First-principles data

## monoclinic Sn4Cu2Ni (space group C2/m), -1% uniaxial deformation along [001]
r2SCAN results
density of states within about 0.2 eV of the Fermi level: 0.322 states/eV per atom
energy relative to the unstrained cell: 0.633 meV/atom
uniaxial stress, positive in tension: -1.172 GPa

## monoclinic SnTiS3Se (space group Pm), at a pressure of 2 GPa
r2SCAN+D3(BJ) results
density of states within about 0.2 eV of the Fermi level: 0.151 states/eV per atom

## Pd2CuSn4 (space group R-3m), at 1 GPa
BEEF-vdW results
density of states within about 0.2 eV of the Fermi level: 0.400 states/eV per atom

## tetragonal ZnAg2 (space group I4/mmm), (100)-plane biaxial strain: +2.4%, cell clamped out of plane
r2SCAN results
density of states within about 0.2 eV of the Fermi level: 0.277 states/eV per atom
mean Fermi velocity: 11.89 10⁵ m/s
energy relative to the unstrained cell: 12.06 meV/atom
mean in-plane stress, positive in tension: 4.539 GPa